Calculated properties

* (CH3)3CN-precovered Mo(110) (2.9 (CH3)3CN per nm²) with adsorbed (CH3)2NNH2, supercell area of 1.75 nm²: RPBE//rev-vdW-DF2 (remark: the same calculation in rev-vdW-DF2 missed its lab check on clean surfaces; the clean surface's cell may differ in width) ΔE_ads relative to the clean surface (positive = weaker adsorption) 1.66 eV
* Zn monomer at an A step (square microfacet) on Co(0001): transition-state theory on r²SCAN+rVV10 with RPBE's prefactor (remark: this method missed its lab check on barriers) Γ_hop per path for step descent at 25 °C 6700 s⁻¹, Γ_hop per path for step descent at 100 °C 340000 s⁻¹, Γ_hop per path for step descent at 250 °C 3e+07 s⁻¹, Γ_hop per path for step descent at 400 °C 3.5e+08 s⁻¹
* a-In–Ga–Zn–O with cation ratio In:Ga:Zn = 2:1:3, O atom (bonded to 1 In and 3 Zn; 3.38 Å from the defect) at an O vacancy holding one H (charge +1; as H on metal; the missing O was bonded to 1 In, 1 Ga and 2 Zn; nearest metals Zn at 1.8 Å, Zn at 1.9 Å, In at 2.2 Å, Ga at 2.3 Å and Zn at 3.4 Å): LAK on r²SCAN geometries (remark: such values missed their lab check; a learned potential made the glass) ¹⁷O quadrupole coupling C_Q (eQV_zz/h) 2.43 MHz
* SiBrCl(ads) on Mo5Si3(110) with Si termination: RPBE//rev-vdW-DF2 (remark: the same calculation in rev-vdW-DF2 missed its lab check) E_form using HCl, SiH4, HBr and H2 gases as references -1.92 eV
* the reaction Si2H6* + Cl* → SiH3SiH2* + HCl* on Rh(211) precovered with 5.6 Cl per nm², 1.07 nm² cell: RPBE//rev-vdW-DF2 (remark: not checked against measurements; an adsorbed state may be short-lived; only a state on top of the layer, and a chemisorbed one may have been missed; it may split as it lands; a bond is so stretched that an adsorbate may be little more than its pieces) reaction energy with each species adsorbed separately -0.65 eV
* amorphous InGaZnO4 (cooled at 3 K/ps), O atom (of a hydroxyl; neighbours Ga at 1.84 Å (which has 4 O), Zn at 2.02 Å (5 O); H at 0.983 Å; 0.98 Å from the defect) at interstitial H (charge +1; as a hydroxyl; nearest metals Ga at 2.4 Å, Zn at 2.5 Å, In at 2.9 Å, Zn at 3.0 Å and Ga at 3.3 Å): r²SCAN ΔSCF (remark: a learned potential made the glass; without the cell's charged background, about 0.2 eV higher per unit of positive charge) ΔBE(O 1s) relative to the O mean in the defect-free film 1.78 eV
* clean W(110), C atom (bonded to O and Ru, and to 3 W of the surface; one of 2 alike) of intact adsorbed tricarbonyl(1,3-cyclohexadiene)ruthenium, 0.88 nm⁻² coverage: PBEsol ΔSCF on r²SCAN+rVV10 geometries (remark: not checked against measurements; partly dissociated, with a bond stretched by over 18%) core-level C 1s binding-energy shift (relative to C bonded to O and Ru in gaseous Ru(chd)(CO)3, after adding the adsorbate-free surface's work function) -3.21 eV
* (100) germanium substrate, originally bare with buckled dimers in a p(2×2) pattern, that has taken up 4.7 × 10¹⁴ Cl atoms cm⁻², recoil ejection of Cl from the surface, outermost Cl coordinated to 1 Ge of the surface, kicked straight out along the normal, lateral cell area 1.28 nm², 0 K: RPBE on r²SCAN geometries (remark: the same calculation in r2SCAN missed its lab check on differences between elements' cohesive energies) unrelaxed binding energy of Cl (cost of removal as a neutral atom, all atoms fixed) 3.28 eV
* non-crystalline In-Zn oxide of metal composition In:Zn = 2:1, O atom (bonded to 2 In and 2 Zn; 2.84 Å from the defect) at an O vacancy holding two H (charge 0; as two H on metals; the missing O was bonded to 1 In and 2 Zn; nearest metals Zn at 2.0 Å, In at 2.1 Å, Zn at 2.3 Å, In at 3.4 Å and In at 3.4 Å): HSE06 on r²SCAN geometries (remark: such values missed their lab check; a learned potential made the glass) ¹⁷O quadrupole coupling C_Q (eQV_zz/h) -2.13 MHz
* bare rutile GeO2(110), ordered monolayer of the sulfonic acid C8H18O3S (R-SO3H → RSO3* + H*, R = octyl, H* on a surface anion), coverage 2.8 molecules nm⁻², 1 per surface cell: r²SCAN+rVV10 on rev-vdW-DF2 geometries (remark: not checked against measurements; sensitive to the slab's thickness) monolayer formation energy per molecule from the uncoated substrate and the vapor (negative values favorable) -3.30 eV
* clean Pd(111), ordered monolayer of the thiol C12H26S (R-SH → RS* + ½ H2, R = dodecyl), coverage 4.36 molecules nm⁻², 2 per surface cell: r²SCAN+rVV10 on rev-vdW-DF2 geometries (remark: this kind of calculation missed its lab check; r2SCAN+rVV10's magnetism here may be an artefact; such changes were mostly too negative) Φ_coated − Φ_uncoated -1.60 eV
* second transition state in the aqueous cleavage of the Si-H bond of Si-H at a corner of a ten-atom cage cut from silicon and capped with H, as on a (111) face (a cluster model of silicon) by F⁻ with NH4⁺, 3 further explicit waters, etchant at 1 mol/L, its parts already together, associative path; at this point: Si-H breaks and H transfer: ωB97M-V/SMD//B3LYP-D4 WBI of the Si–H bond to the leaving group 0.16, net atomic charge of the silicon centre from intrinsic atomic orbitals 0.58 e, IAO atomic charge on the departing H atom -0.34 e
* initially bare Cu(110), then modified (added N: 5.6 per nm²), recoil ejection of N from the surface, kick along the outward normal to the N atom, which has 4 N-Cu bonds to the surface and is outermost, 0.72 nm² cell at 0 K, one trajectory after a recoil of 5.747 eV: r²SCAN molecular dynamics potential energy gain after 104.04 fs 5.42 eV
* o-Hf0.5Zr0.5O2(100) on a-SiO2, Hf atom (bonded to 6 O at 2.01 to 2.72 Å and 1 F at 2.11 Å; bonded to the added F; 0.8 Å into the orthorhombic Hf0.5Zr0.5O2 from the interface) at an O vacancy with added F (charge -1; 0.7 Å into the orthorhombic Hf0.5Zr0.5O2 from the interface) in a stack: r²SCAN ΔSCF on HSE06 geometries (remark: atoms' shifts narrowly missed their lab check; one small model of the interface; the alloy is an ordered stand-in; the frozen core made Hf's shifts 21% too large in test molecules) Hf 4f CLS vs. the same atom with the defect absent -0.42 eV
* 3C-SiC (F-43m), Si self-interstitial, net magnetization 1 μB (q = +3), 2 μB (q = +2): HISS (remark: the spin is unsure; depends on the cell's size) mass-weighted displacement ΔQ between charge states +3 and +2 0.36 amu^½ Å, largest shift in atomic position between the relaxed +3 and +2 charge states 0.02 Å
* SiO2 on the polar faces of GaN, Si atom (bonded to 3 O at 1.63 to 1.65 Å and 1 Si at 2.36 Å; 1.5 Å from the defect's centre; 4.3 Å into the amorphous SiO2 from the interface at the N face (000-1) of GaN) at an O vacancy (charge 0; 4.1 Å into the amorphous SiO2 from the interface at the N face (000-1) of GaN) in a stack: HSE06 ΔSCF (remark: atoms' shifts narrowly missed their lab check; one small model of the interface; the frozen core made Si's shifts 12% too large in test molecules) Si 2p CLS vs. the same atom with the defect absent -0.71 eV